Calculated properties

Task: estimate the r2SCAN molecular dynamics result for the recoil ejection of AlF from the surface of initially clean Al(111) with 10.9 F atoms added per nm² (AlF with its shared ligands kicked outward normal to the surface, its Al bonded to 6 surface Al atoms and its F atoms making 1 bonds to surface Al, Al 4.28 Å under the uppermost atom, 0.83 nm², 0 K, one run at 4.375 eV recoil).
Answer: outward normal displacement Δz of AlF at 220.71 fs 3.51 Å, outward normal displacement Δz of AlF at 282.82 fs 4.02 Å, outward normal displacement Δz of AlF at 351.47 fs 4.51 Å and outward normal displacement Δz of AlF at 429.93 fs 5.01 Å